Calculated properties

Q: What does PBE+D3(BJ) give for HfSnF8 [P2]?
A: The mean first-shell distance ⟨R⟩ for the F site is 2.067 angstrom.